Simulation summary

We ran r²SCANh on Cs7Li4TlTa4O16 (space group P1) and found that its ρ_calc is 5.51 g/cm³ and its decomposition energy (negative if stable) is 25 meV/atom.
When AlNbO3 (space group P-6m2) is calculated with r2SCAN meta-GGA, the ρ_calc is 5.47 g/cm³ and the cohesive energy of the solid is 6.64 eV atom⁻¹.
We ran r2SCAN meta-GGA on CaLaAgSeS2 (space group Pnma) and found that its ρ_calc is 4.98 g/cm³, its decomposition energy (negative if stable) is 93 meV/atom and its cohesive energy of the solid is 4.67 eV atom⁻¹.
We ran r2SCAN meta-GGA on Ni2Cu5Be (space group P4/mmm) and found that its ρ_calc is 8.70 g/cm³, its decomposition energy (negative if stable) is 12 meV/atom, its cohesive energy of the solid is 4.18 eV atom⁻¹ and its DOS(EF) is 0.36 per eV per atom.
We ran r2SCAN meta-GGA on SmY3O6 (space group Ia-3) and found that its ρ_calc is 5.58 g/cm³ and its decomposition energy (negative if stable) is 9 meV/atom.
We ran r²SCAN+rVV10 on GeSi5 (space group P-3m1) and found that its ρ_calc is 2.89 g/cm³, its decomposition energy (negative if stable) is 5 meV/atom and its cohesive energy of the solid is 4.69 eV atom⁻¹.
When InSnTe2 (space group R-3m) is calculated with r²SCAN+rVV10, the ρ_calc is 6.62 g/cm³, the decomposition energy (negative if stable) is 40 meV/atom, the cohesive energy of the solid is 3.10 eV atom⁻¹ and the DOS(EF) is 0.43 per eV per atom.
We ran r2SCAN meta-GGA on Nb5Mo3 (space group Im-3m) and found that its ρ_calc is 9.22 g/cm³, its decomposition energy (negative if stable) is 23 meV/atom, its cohesive energy of the solid is 6.20 eV atom⁻¹ and its DOS(EF) is 0.84 per eV per atom.
When YMg2 (space group I4/mmm) is calculated with r2SCAN meta-GGA, the ρ_calc is 2.93 g/cm³, the decomposition energy (negative if stable) is 47 meV/atom, the cohesive energy of the solid is 2.58 eV atom⁻¹ and the DOS(EF) is 0.72 per eV per atom.
We ran r²SCAN+rVV10 on InGaSe3 (space group Cmc21) and found that its ρ_calc is 5.25 g/cm³, its decomposition energy (negative if stable) is 47 meV/atom and its cohesive energy of the solid is 3.40 eV atom⁻¹.
When Cs2BiSb (space group P212121) is calculated with r²SCAN+rVV10, the ρ_calc is 5.17 g/cm³, the decomposition energy (negative if stable) is 1 meV/atom and the cohesive energy of the solid is 2.30 eV atom⁻¹.
We ran r2SCAN meta-GGA on MnNi4Be3 (space group P4/mmm) and found that its ρ_calc is 6.95 g/cm³, its decomposition energy (negative if stable) is 5 meV/atom, its cohesive energy of the solid is 4.57 eV atom⁻¹ and its DOS(EF) is 0.26 per eV per atom.